Simulation summary

Calculations on asymmetric high-angle grain boundary in bcc Mo, Σ33 (-2 -13 5)/(-3 -3 2), 33.6°, with interstitial O impurity (site ranked 18 of 90 from the most stable by a learned potential, 0.72 solute atoms per nm²) with r2SCAN + Landauer transport (remark: this method missed its lab check on pure metals' clean boundaries) yield a segregation-induced change in GB specific resistance of 0.051 fΩ m², a RA of 0.889 fΩ m², a mean reflection coefficient for electrons arriving from the (-2 -13 5) grain of 52.3 %, a mean reflection coefficient for electrons arriving from the (-3 -3 2) grain of 51.6 % and a Landauer–Büttiker conductance per unit area of 0.5838 ×10¹⁵ S/m².
Calculations on Mn at the Σ9 (221)[1-10] symmetric tilt grain boundary in fcc Ir (substituting for Ir, 1.13 solute atoms per nm²) with LDA + Landauer transport (remark: the same calculation in r2SCAN missed its lab check on pure metals' clean boundaries; what a magnetic solute adds depends strongly on the functional; may not be converged) yield a segregation-induced change in GB specific resistance of 0.033 fΩ m², a RA of 0.638 fΩ m², an average reflection probability R of 55.9 % and a Landauer–Büttiker conductance per unit area of 0.8756 ×10¹⁵ S/m².
With r2SCAN + Landauer transport, we obtain for substitutional P on Ru sites at the Σ3 (111)[1-10] STGB in CsCl-structured RuAl (3.24 solute atoms per nm²) (remark: this method missed its lab check on pure metals' clean boundaries; may not be converged) a segregation-induced change in GB specific resistance of 0.57 fΩ m², a RA of 2.08 fΩ m², an average reflection probability R of 74.2 % and a Landauer–Büttiker conductance per unit area of 0.3574 ×10¹⁵ S/m².
Calculations on substitutional Ta on Ni sites at the Σ3 (112)[1-10] STGB in CsCl-structured NiAl (4.98 solute atoms per nm²) with PBEsol + Landauer transport (remark: the same calculation in r2SCAN missed its lab check on pure metals' clean boundaries; may not be converged) yield a segregation-induced change in GB specific resistance of 0.922 fΩ m², a RA of 1.20 fΩ m², an average reflection probability R of 55.8 % and a Landauer–Büttiker conductance per unit area of 0.4642 ×10¹⁵ S/m².
Calculations on interstitial C at the asymmetric 52.2° grain boundary (3 -4 0)/(2 -11 10) (Σ75) in fcc Cu (site ranked 2 of 70 from the most stable by a learned potential, 1.04 solute atoms per nm²) with LAK + Landauer transport (remark: the same calculation in r2SCAN missed its lab check on pure metals' clean boundaries) yield a segregation-induced change in GB specific resistance of 0.1 fΩ m², a RA of 0.302 fΩ m², an average reflection probability R of 26.1 % and a Landauer–Büttiker conductance per unit area of 0.8624 ×10¹⁵ S/m².
Calculations on Sc at the [0001]-tilt Σ7 (21-30) symmetric grain boundary in hcp Ru (substituting for Ru, 1.64 solute atoms per nm²) with LAK + Landauer transport (remark: the same calculation in r2SCAN missed its lab check on pure metals' clean boundaries; may not be converged) yield a segregation-induced change in GB specific resistance of 0.152 fΩ m², a RA of 0.731 fΩ m², an average reflection probability R of 51.8 % and a Landauer–Büttiker conductance per unit area of 0.7086 ×10¹⁵ S/m².
Calculations on Ni substituting for Sc at the Σ5 (210)[001] symmetric tilt grain boundary in L12 Al3Sc (2.68 solute atoms per nm²) with PBEsol + Landauer transport (remark: the same calculation in r2SCAN missed its lab check on pure metals' clean boundaries; may not be converged) yield a segregation-induced change in GB specific resistance of 0.89 fΩ m², a RA of 2.37 fΩ m², an average reflection probability R of 57.8 % and a Landauer–Büttiker conductance per unit area of 0.2442 ×10¹⁵ S/m².
Calculations on Cl at the Σ5 (001) twist grain boundary in fcc Rh (substituting for Rh, 2.77 solute atoms per nm²) with r2SCAN + Landauer transport (remark: this method missed its lab check on pure metals' clean boundaries; may not be converged) yield a segregation-induced change in GB specific resistance of 0.129 fΩ m², a RA of 0.527 fΩ m², an average reflection probability R of 55.6 % and a Landauer–Büttiker conductance per unit area of 1.056 ×10¹⁵ S/m².
Calculations on interstitial O at a high-Σ asymmetric grain boundary in bcc W (Σ75, (3 -4 0)/(2 -11 10), 52.2°) (site ranked 83 of 117 from the most stable by a learned potential, 0.66 solute atoms per nm²) with r2SCAN + Landauer transport (remark: this method missed its lab check on pure metals' clean boundaries) yield a segregation-induced change in GB specific resistance of 0.041 fΩ m², a RA of 1.67 fΩ m², a mean reflection coefficient for electrons arriving from the (3 -4 0) grain of 57.4 %, a mean reflection coefficient for electrons arriving from the (2 -11 10) grain of 57.8 % and a Landauer–Büttiker conductance per unit area of 0.3457 ×10¹⁵ S/m².